LC-ωPBE-D3(BJ)/SMD//B3LYP-D4 gives the Si–Si cleavage step in silicon wet etching by aqueous OH⁻ with N(CH3)4⁺ (cluster model Si(SiH3)3-SiH3) (with 3 extra water molecules treated explicitly, 1 mol L⁻¹ preassembled etchant, via an associative pathway) (remark: this method missed its lab check) a G(product complex) − G(separated reactants) at 25 °C of -37.2 kJ/mol.

ωB97X-D3(BJ) predicts that the gas-phase ligand exchange SiH2F2 + BH3 → SiH3F + BH2F has a length of the newly formed Si–H bond in the first product of 1.48 Å, a Si–H Mayer bond order in the first product (new bond) of 0.95, a Hirshfeld partial charge on the Si atom of the first product of 0.43 e, a r_B–F (new bond in product 2) of 1.32 Å, a Mayer's bond order for the new boron-fluorine bond in the second-listed product of 1.21 and a partial atomic charge of boron in the second product (Hirshfeld method) of 0.26 e.

harmonic transition-state theory on optB88-vdW//rev-vdW-DF2 gives dissociation of adsorbed Mo(cyclo[CCHCHCHCHCH])(CO)3 into Mo(CO)3* and cyclo[CCHCHCHCHCH]* on Mo(110) (remark: the same calculation in rev-vdW-DF2 missed its lab check on barriers; an adsorbate's ring lies on the surface, and has nearly left its metal) a log10 of the forward rate constant in s⁻¹ at 200 °C of 6.9, a log10 of the forward rate constant in s⁻¹ at 300 °C of 7.8 and a log10 of the forward rate constant in s⁻¹ at 400 °C of 8.4.

r2SCAN+rVV10 on rescaled rev-vdW-DF2 geometries gives subsurface interstitial Cl under the Al-terminated γ-TiAl(110) surface (indices of the four-atom cell, 1.5 Cl atoms/nm², most stable site 2.15 to 5 Å deep) (remark: the same calculation in rev-vdW-DF2 missed its lab check on pure metals; the slab may have a lower magnetic state; metastable, as a structure with a displaced host atom lies lower) a formation energy of absorbed chlorine from HCl(g) with ½ H2(g) as byproduct (negative means exothermic) of 3.21 eV and an energy relative to adsorbed Cl of 4.59 eV.